DFT results

- HfNb<sub>2</sub>C<sub>2</sub>N (P3m1): PET-OMat-S (machine-learned potential) stiffness matrix element C44 178.7 GPa, Voigt-Reuss-Hill Poisson ratio ν<sub>VRH</sub> 0.248, longitudinal sound speed in the polycrystalline material 6.984 km s⁻¹, v<sub>t</sub> (polycrystal) 4.045 km s⁻¹, Debye temperature from elastic constants 589.8 K
- Ga<sub>4</sub>AlN<sub>2</sub>As<sub>3</sub> (R3m): PET-MAD-S 1.6 (machine-learned potential) stiffness matrix element C44 44.31 GPa, Voigt-Reuss-Hill Poisson ratio ν<sub>VRH</sub> 0.289, H<sub>V</sub> (empirical estimate) 6.670 GPa, longitudinal sound speed in the polycrystalline material 5.364 km s⁻¹, v<sub>t</sub> (polycrystal) 2.920 km s⁻¹, Debye temperature from elastic constants 370.7 K
- YNi<sub>6</sub>P<sub>4</sub> (P-6m2): SevenNet-l3i5 (machine-learned potential) stiffness matrix element C44 44.41 GPa, Voigt-Reuss-Hill Poisson ratio ν<sub>VRH</sub> 0.375, longitudinal sound speed in the polycrystalline material 6.144 km s⁻¹, v<sub>t</sub> (polycrystal) 2.745 km s⁻¹, Debye temperature from elastic constants 397.8 K
- Sc<sub>3</sub>In<sub>3</sub>ZrSe<sub>8</sub> (R-3m): PET-OMAD-S+D3(BJ) (machine-learned potential) stiffness matrix element C44 33.35 GPa, Voigt-Reuss-Hill Poisson ratio ν<sub>VRH</sub> 0.202, longitudinal sound speed in the polycrystalline material 3.785 km s⁻¹, v<sub>t</sub> (polycrystal) 2.314 km s⁻¹, Debye temperature from elastic constants 264.6 K